{"compound": "Na3V3O8", "space_group": "No. 15", "method": "r2SCAN+U", "heat of formation [eV/atom]": -2.41}
{"compound": "MnSn", "space_group": "No. 191", "method": "DFT (r2SCAN)", "heat of formation [eV/atom]": -0.04}